| compound | case | theory | remark | coverage-induced shift of the transition-state energy from its clean-surface value, both relative to the gas phase [eV] |
|---|---|---|---|---|
| the reaction HCHO* → CH2* + O* on Ru(0001) precovered with 1.9 chd per nm² | 1.59 nm² cell, chd: 1,3-cyclohexadiene | RPBE//rev-vdW-DF2 | the clean surface's cell may differ in width | 0.18 |
| Ir(CH2CHCH2)(CO)3(ads) → Ir(CH2CHCH)(CO)3(ads) + H(ads) on Ir(111) at an O precoverage of 7.4 nm⁻² | slab area 1.61 × 10⁻¹⁴ cm² per cell | RPBE//rev-vdW-DF2 | the barrier may be far too high, as the path may not begin at the reactant's lowest pose; the clean surface was searched harder than the layer | 2.35 |
| *Rh(CH2CHCH2)(CO)2 → *Rh(CH2CHCH)(CO)2 + *H on Rh(211) predosed with hydrogen to 11.2 atoms nm⁻² | slab area 1.07 × 10⁻¹⁴ cm² per cell | RPBE//rev-vdW-DF2 | the layer rearranges into a higher form than its reference, and a lower one may exist; it binds differently on the clean surface | 1.34 |
| elementary step MoOCl4* → MoCl4* + O* on CO-covered Mo(321) with 7.2 preadsorbed CO per nm² | slab area 1.11 × 10⁻¹⁴ cm² per cell | r²SCAN+rVV10//rev-vdW-DF2 | the same calculation in rev-vdW-DF2 missed its lab check on clean surfaces' barriers; the saddle has no imaginary mode on a rigid slab; the layer rearranges into a higher form than its reference, and a lower one may exist; the clean surface's value is doubtful; further bonds break past the saddle | 2.64 |